Calculated properties

reaction Ni(CH2CHCH2)Cp(g) + SiH3CH3(g) → NiSi(s) + CpH(g) + CH3CHCH2(g) + 1/2 H2(g) + CH3(g) | rev-vdW-DF2 (remark: this method missed its lab check, putting depositions too far uphill) | reaction energy from total electronic energies 0.03 eV | thermodynamic driving force as ΔG of reaction at 200 °C, each gas at 1 bar -1.01 eV | thermodynamic driving force as ΔG of reaction at 300 °C, each gas at 1 bar -1.22 eV | thermodynamic driving force as ΔG of reaction at 400 °C, each gas at 1 bar -1.43 eV
reaction Mo(PhMe)2(g) + 6 CH3CH2OH(g) → Mo(s) + 6 CH3CHO(g) + 7 C2H4(g) | RPBE//rev-vdW-DF2 (remark: this method missed its lab check, putting depositions too far uphill) | reaction energy from total electronic energies 4.41 eV | thermodynamic driving force as ΔG of reaction at 200 °C, each gas at 1 bar -1.57 eV | thermodynamic driving force as ΔG of reaction at 300 °C, each gas at 1 bar -2.63 eV | thermodynamic driving force as ΔG of reaction at 400 °C, each gas at 1 bar -3.69 eV
reaction NiCp(NO)(g) + 2 SiH4(g) → NiSi2(s) + CpH(g) + H2(g) + NH3(g) + H2O(g) | rev-vdW-DF2 (remark: this method missed its lab check, putting depositions too far uphill) | reaction energy from total electronic energies -4.63 eV | thermodynamic driving force as ΔG of reaction at 200 °C, each gas at 1 bar -4.78 eV | thermodynamic driving force as ΔG of reaction at 300 °C, each gas at 1 bar -4.90 eV | thermodynamic driving force as ΔG of reaction at 400 °C, each gas at 1 bar -5.01 eV
reaction 1/2 [Al(N(CH3)2)3]2(g) + CoCp(CO)2(g) + H2(g) → CoAl(s) + CH3CHCH2(g) + 3 CH3NCH2(g) + C2H4(g) + 2 CO(g) | rev-vdW-DF2 (remark: this method missed its lab check, putting depositions too far uphill) | reaction energy from total electronic energies 5.02 eV | thermodynamic driving force as ΔG of reaction at 200 °C, each gas at 1 bar 1.02 eV | thermodynamic driving force as ΔG of reaction at 300 °C, each gas at 1 bar 0.25 eV | thermodynamic driving force as ΔG of reaction at 400 °C, each gas at 1 bar -0.52 eV
reaction RuF5(g) + 5/2 chd(g) → Ru(s) + 5/2 C6H6(g) + 5 HF(g), chd: 1,3-cyclohexadiene | RPBE//rev-vdW-DF2 (remark: this method missed its lab check, putting depositions too far uphill) | reaction energy from total electronic energies -4.81 eV | thermodynamic driving force as ΔG of reaction at 200 °C, each gas at 1 bar -7.32 eV | thermodynamic driving force as ΔG of reaction at 300 °C, each gas at 1 bar -7.81 eV | thermodynamic driving force as ΔG of reaction at 400 °C, each gas at 1 bar -8.30 eV
reaction Mo(PF3)6(g) + Si2Cl6(g) + 3 H2(g) → MoSi2(s) + 6 PF3(g) + 6 HCl(g) | rev-vdW-DF2 (remark: this method missed its lab check, putting depositions too far uphill) | reaction energy from total electronic energies 5.99 eV | thermodynamic driving force as ΔG of reaction at 200 °C, each gas at 1 bar 0.18 eV | thermodynamic driving force as ΔG of reaction at 300 °C, each gas at 1 bar -0.93 eV | thermodynamic driving force as ΔG of reaction at 400 °C, each gas at 1 bar -2.02 eV
reaction 3/4 WSi2(s) + WOCl4(g) → 1/2 SiO2(s) + 7/4 W(s) + SiCl4(g) | rev-vdW-DF2 (remark: this method missed its lab check, putting depositions too far uphill) | reaction energy from total electronic energies -2.84 eV | thermodynamic driving force as ΔG of reaction at 200 °C, each gas at 1 bar -2.66 eV | thermodynamic driving force as ΔG of reaction at 300 °C, each gas at 1 bar -2.63 eV | thermodynamic driving force as ΔG of reaction at 400 °C, each gas at 1 bar -2.59 eV
the reaction Ir(acac)(CO)2(g) + 1/2 SiH4(g) → Ir(s) + 1/2 SiH3OC(CH3)(CHC(CH3)(O))(g) + 2 CHCOH(g) + 1/2 CO2(g), acac: acetylacetonate | r2SCAN+rVV10//rev-vdW-DF2 (remark: this method missed its lab check, putting depositions too far uphill) | reaction energy from total electronic energies 5.05 eV | thermodynamic driving force as ΔG of reaction at 200 °C, each gas at 1 bar 3.69 eV | thermodynamic driving force as ΔG of reaction at 300 °C, each gas at 1 bar 3.42 eV | thermodynamic driving force as ΔG of reaction at 400 °C, each gas at 1 bar 3.16 eV
reaction Rh(acac)3(g) + 9/2 N2H4(g) → Rh(s) + 9 HCN(g) + 6 CO(g) + 15 H2(g), acac: acetylacetonate | r2SCAN+rVV10//rev-vdW-DF2 (remark: this method missed its lab check, putting depositions too far uphill) | reaction energy from total electronic energies 22.83 eV | thermodynamic driving force as ΔG of reaction at 200 °C, each gas at 1 bar 1.90 eV | thermodynamic driving force as ΔG of reaction at 300 °C, each gas at 1 bar -1.56 eV | thermodynamic driving force as ΔG of reaction at 400 °C, each gas at 1 bar -5.06 eV
reaction 3 [Al(N(CH3)2)3]2(g) + 4 Ti(CH3)Cl3(g) → TiAl2(s) + 4 Al(N(CH3)2)2(CH3)(g) + 3 TiCl4(g) + 10 CH3NCH2(g) + 5 H2(g) | r2SCAN+rVV10//rev-vdW-DF2 (remark: this method missed its lab check, putting depositions too far uphill) | reaction energy from total electronic energies 20.84 eV | thermodynamic driving force as ΔG of reaction at 200 °C, each gas at 1 bar 7.32 eV | thermodynamic driving force as ΔG of reaction at 300 °C, each gas at 1 bar 4.90 eV | thermodynamic driving force as ΔG of reaction at 400 °C, each gas at 1 bar 2.48 eV
reaction 3 Rh(CH2CHCH2)(CO)2(g) + 2 Si2H6(g) → Rh3Si4(s) + 3 CH3CHCH2(g) + 6 CO(g) + 9/2 H2(g) | RPBE//rev-vdW-DF2 (remark: this method missed its lab check, putting depositions too far uphill) | reaction energy from total electronic energies -2.80 eV | thermodynamic driving force as ΔG of reaction at 200 °C, each gas at 1 bar -7.95 eV | thermodynamic driving force as ΔG of reaction at 300 °C, each gas at 1 bar -8.97 eV | thermodynamic driving force as ΔG of reaction at 400 °C, each gas at 1 bar -9.98 eV
reaction 7/2 [AlH(CH3)2]2(g) + 1/3 [CuI]3(g) → CuAl2(s) + 4 Al(CH3)3(g) + Al(CH3)2I(g) + 7/2 H2(g) | rev-vdW-DF2 (remark: this method missed its lab check, putting depositions too far uphill) | reaction energy from total electronic energies 0.79 eV | thermodynamic driving force as ΔG of reaction at 200 °C, each gas at 1 bar -2.59 eV | thermodynamic driving force as ΔG of reaction at 300 °C, each gas at 1 bar -3.23 eV | thermodynamic driving force as ΔG of reaction at 400 °C, each gas at 1 bar -3.88 eV
the reaction 3 RhSi(s) + SiH4(g) → Rh3Si4(s) + 2 H2(g) | RPBE//rev-vdW-DF2 (remark: not checked against measurements) | reaction energy from total electronic energies -0.06 eV | thermodynamic driving force as ΔG of reaction at 200 °C, each gas at 1 bar -0.58 eV | thermodynamic driving force as ΔG of reaction at 300 °C, each gas at 1 bar -0.67 eV | thermodynamic driving force as ΔG of reaction at 400 °C, each gas at 1 bar -0.77 eV
reaction 31 Ni(CH2CHCH2)Cp(g) + 6 Si2Cl6(g) + 18 H2(g) → Ni31Si12(s) + 31 CpH(g) + 31 CH2CCH2(g) + 36 HCl(g) | RPBE//rev-vdW-DF2 (remark: this method missed its lab check, putting depositions too far uphill) | reaction energy from total electronic energies 26.24 eV | thermodynamic driving force as ΔG of reaction at 200 °C, each gas at 1 bar -10.11 eV | thermodynamic driving force as ΔG of reaction at 300 °C, each gas at 1 bar -17.08 eV | thermodynamic driving force as ΔG of reaction at 400 °C, each gas at 1 bar -23.89 eV
the reaction RuH2(PF3)4(g) + SiH3N(CH3)2(g) → RuSi(s) + 4 PF3(g) + CH3NCH2(g) + 3 H2(g) | RPBE//rev-vdW-DF2 (remark: this method missed its lab check, putting depositions too far uphill) | reaction energy from total electronic energies 1.64 eV | thermodynamic driving force as ΔG of reaction at 200 °C, each gas at 1 bar -2.90 eV | thermodynamic driving force as ΔG of reaction at 300 °C, each gas at 1 bar -3.73 eV | thermodynamic driving force as ΔG of reaction at 400 °C, each gas at 1 bar -4.56 eV
the reaction [RuCl2(CO)3]2(g) + 26/3 SiH2I2(g) → Ru2Si3(s) + 13/3 SiI4(g) + 4/3 SiHCl3(g) + 6 CO(g) + 8 H2(g) | optB88-vdW//rev-vdW-DF2 (remark: this method missed its lab check, putting depositions too far uphill) | reaction energy from total electronic energies 0.07 eV | thermodynamic driving force as ΔG of reaction at 200 °C, each gas at 1 bar -5.93 eV | thermodynamic driving force as ΔG of reaction at 300 °C, each gas at 1 bar -7.04 eV | thermodynamic driving force as ΔG of reaction at 400 °C, each gas at 1 bar -8.16 eV